interstitial H in amorphous In-Ga-Zn oxide (In:Ga:Zn = 5:1:3) (168-atom sample no. 2) was studied in HISS + transition-state theory with r2SCAN prefactors (remark: a learned potential made the glass; the activation energy is too high, to judge by measurements), where its log10 of the defect's diffusivity in cm²/s (charge +1, at 100 °C) equals -21.7 and its log10 of the defect's diffusivity in cm²/s (charge +1, at 200 °C) equals -17.4.
Within HISS + transition-state theory with r2SCAN prefactors, hydrogen interstitial defect in amorphous In-Ga-Zn oxide of metal composition In:Ga:Zn = 1:4:1 (sample #6, 174 atoms) (remark: a learned potential made the glass; the activation energy is too high, to judge by measurements) is found to have a log10 of the defect's diffusivity in cm²/s (at 100 °C, Fermi level at the conduction band minimum, with trapping at charge -1) of -26.8, a log10 of the defect's diffusivity in cm²/s (at 200 °C, Fermi level at the conduction band minimum, with trapping at charge -1) of -21.4, a log10 of the defect's diffusivity in cm²/s (at 300 °C, Fermi level at the conduction band minimum, with trapping at charge -1) of -17.9 and a log10 of the defect's diffusivity in cm²/s (at 400 °C, Fermi level at the conduction band minimum, with trapping at charge -1) of -15.3.
H interstitial in amorphous In-W-O (In:W = 5:1) (sample #1, 165 atoms) was studied in DD-PBE0 + transition-state theory with r2SCAN prefactors (remark: a learned potential made the glass; the activation energy is too high, to judge by measurements on In-Ga-Zn oxides), where its log10 of the defect's diffusivity in cm²/s (at 100 °C, Fermi level at the conduction band minimum, with trapping at charge -1) equals -22.5, its log10 of the defect's diffusivity in cm²/s (at 200 °C, Fermi level at the conduction band minimum, with trapping at charge -1) equals -18.0, its log10 of the defect's diffusivity in cm²/s (at 300 °C, Fermi level at the conduction band minimum, with trapping at charge -1) equals -15.0 and its log10 of the defect's diffusivity in cm²/s (at 400 °C, Fermi level at the conduction band minimum, with trapping at charge -1) equals -12.9.
interstitial H in amorphous In-Ti oxide (In:Ti = 5:1) (155-atom sample no. 4) was studied in r2SCAN + transition-state theory (remark: a learned potential made the glass; the activation energy is too high, to judge by measurements on In-Ga-Zn oxides), where its log10 of the defect's diffusivity in cm²/s (charge +1, at 100 °C) equals -15.2, its log10 of the defect's diffusivity in cm²/s (charge +1, at 200 °C) equals -12.4, its log10 of the defect's diffusivity in cm²/s (charge +1, at 300 °C) equals -10.6 and its log10 of the defect's diffusivity in cm²/s (charge +1, at 400 °C) equals -9.3.
hydrogen interstitial defect in amorphous In-Ga-Zn oxide of metal composition In:Ga:Zn = 1:2:1 (sample #8, 171 atoms) was studied in HISS + transition-state theory with r2SCAN prefactors (remark: a learned potential made the glass; the activation energy is too high, to judge by measurements), where its log10 of the defect's diffusivity in cm²/s (at 100 °C, Fermi level at the conduction band minimum, with trapping at charge -1) equals -25.9, its log10 of the defect's diffusivity in cm²/s (at 200 °C, Fermi level at the conduction band minimum, with trapping at charge -1) equals -20.7, its log10 of the defect's diffusivity in cm²/s (at 300 °C, Fermi level at the conduction band minimum, with trapping at charge -1) equals -17.2 and its log10 of the defect's diffusivity in cm²/s (at 400 °C, Fermi level at the conduction band minimum, with trapping at charge -1) equals -14.8.
H_i in amorphous InGaZnO4 (sample #6, 168 atoms) was studied in r2SCAN + transition-state theory (remark: a learned potential made the glass; the activation energy is too high, to judge by measurements), where its log10 of the defect's diffusivity in cm²/s (charge +1, at 100 °C) equals -18.4, its log10 of the defect's diffusivity in cm²/s (charge +1, at 200 °C) equals -14.9, its log10 of the defect's diffusivity in cm²/s (charge +1, at 300 °C) equals -12.6 and its log10 of the defect's diffusivity in cm²/s (charge +1, at 400 °C) equals -11.0.
hydrogen interstitial defect in amorphous In-Ga-Zn oxide of metal composition In:Ga:Zn = 2:2:1 (mean of the samples) was studied in r2SCAN + transition-state theory (remark: a learned potential made the glass; the activation energy is too high, to judge by measurements), where its log10 of the defect's diffusivity in cm²/s (charge +1, at 100 °C) equals -17.0, its log10 of the defect's diffusivity in cm²/s (charge +1, at 200 °C) equals -13.8, its log10 of the defect's diffusivity in cm²/s (charge +1, at 300 °C) equals -11.7 and its log10 of the defect's diffusivity in cm²/s (charge +1, at 400 °C) equals -10.2.
Within HISS + transition-state theory with r2SCAN prefactors, interstitial H in amorphous In-Sn oxide (In:Sn = 5:1) (mean over samples) (remark: a learned potential made the glass; the activation energy is too high, to judge by measurements on In-Ga-Zn oxides) is found to have a log10 of the defect's diffusivity in cm²/s (charge +1, at 100 °C) of -20.5, a log10 of the defect's diffusivity in cm²/s (charge +1, at 200 °C) of -16.4, a log10 of the defect's diffusivity in cm²/s (charge +1, at 300 °C) of -13.8 and a log10 of the defect's diffusivity in cm²/s (charge +1, at 400 °C) of -11.9.
Within HSE06 (relaxed in HSE06) + transition-state theory with r2SCAN prefactors, H interstitial in amorphous In-Zn-O (In:Zn = 5:1) (sample #3, 174 atoms) (remark: a learned potential made the glass; the activation energy is too high, to judge by measurements; corrected for the glass's own relaxation) is found to have a log10 of the defect's diffusivity in cm²/s (charge +1, at 100 °C) of -15.5, a log10 of the defect's diffusivity in cm²/s (charge +1, at 200 °C) of -12.6, a log10 of the defect's diffusivity in cm²/s (charge +1, at 300 °C) of -10.7 and a log10 of the defect's diffusivity in cm²/s (charge +1, at 400 °C) of -9.3.
H interstitial in amorphous Ga-Zn-O (Ga:Zn = 1:5) (sample #7, 150 atoms) was studied in HSE06 (relaxed in HSE06) + transition-state theory with r2SCAN prefactors (remark: a learned potential made the glass; the activation energy is too high, to judge by measurements), where its log10 of the defect's diffusivity in cm²/s (at 200 °C, Fermi level at the conduction band minimum, with trapping at charge -1) equals -15.1.
hydrogen interstitial defect in amorphous In-Ga-Zn oxide of metal composition In:Ga:Zn = 4:1:1 (sample #2, 174 atoms) was studied in HSE06 (relaxed in HSE06) + transition-state theory with r2SCAN prefactors (remark: a learned potential made the glass; the activation energy is too high, to judge by measurements), where its log10 of the defect's diffusivity in cm²/s (charge +1, at 100 °C) equals -17.7, its log10 of the defect's diffusivity in cm²/s (charge +1, at 200 °C) equals -14.4, its log10 of the defect's diffusivity in cm²/s (charge +1, at 300 °C) equals -12.2 and its log10 of the defect's diffusivity in cm²/s (charge +1, at 400 °C) equals -10.6.
interstitial H in amorphous In-Ga-Mg oxide (In:Ga:Mg = 1:1:1) (mean over samples) was studied in HSE06 (relaxed in HSE06) + transition-state theory with r2SCAN prefactors (remark: a learned potential made the glass; the activation energy is too high, to judge by measurements on In-Ga-Zn oxides), where its log10 of the defect's diffusivity in cm²/s (at 100 °C, Fermi level at the conduction band minimum, with trapping at charge -1) equals -20.2, its log10 of the defect's diffusivity in cm²/s (at 200 °C, Fermi level at the conduction band minimum, with trapping at charge -1) equals -16.1, its log10 of the defect's diffusivity in cm²/s (at 300 °C, Fermi level at the conduction band minimum, with trapping at charge -1) equals -13.5 and its log10 of the defect's diffusivity in cm²/s (at 400 °C, Fermi level at the conduction band minimum, with trapping at charge -1) equals -11.6.
Within DD-PBE0 + transition-state theory with r2SCAN prefactors, interstitial H in amorphous In-Ga oxide (In:Ga = 1:2) (mean over samples) (remark: a learned potential made the glass; the activation energy is too high, to judge by measurements) is found to have a log10 of the defect's diffusivity in cm²/s (at 100 °C, Fermi level at the conduction band minimum, with trapping at charge -1) of -20.0, a log10 of the defect's diffusivity in cm²/s (at 200 °C, Fermi level at the conduction band minimum, with trapping at charge -1) of -16.1, a log10 of the defect's diffusivity in cm²/s (at 300 °C, Fermi level at the conduction band minimum, with trapping at charge -1) of -13.5 and a log10 of the defect's diffusivity in cm²/s (at 400 °C, Fermi level at the conduction band minimum, with trapping at charge -1) of -11.6.
Within r2SCAN + transition-state theory, interstitial H in amorphous In2O3 (in cells of 150 atoms) (sample #2, 150 atoms) (remark: a learned potential made the glass; the activation energy is too high, to judge by measurements on In-Ga-Zn oxides) is found to have a log10 of the defect's diffusivity in cm²/s (charge +1, at 100 °C) of -20.8, a log10 of the defect's diffusivity in cm²/s (charge +1, at 200 °C) of -16.8, a log10 of the defect's diffusivity in cm²/s (charge +1, at 300 °C) of -14.1 and a log10 of the defect's diffusivity in cm²/s (charge +1, at 400 °C) of -12.3.
Within DD-PBE0 + transition-state theory with r2SCAN prefactors, H interstitial in amorphous In-Si-O (In:Si = 5:1) (sample #4, 155 atoms) (remark: a learned potential made the glass; the activation energy is too high, to judge by measurements on In-Ga-Zn oxides) is found to have a log10 of the defect's diffusivity in cm²/s (charge +1, at 100 °C) of -19.3, a log10 of the defect's diffusivity in cm²/s (charge +1, at 200 °C) of -15.5, a log10 of the defect's diffusivity in cm²/s (charge +1, at 300 °C) of -13.0 and a log10 of the defect's diffusivity in cm²/s (charge +1, at 400 °C) of -11.2.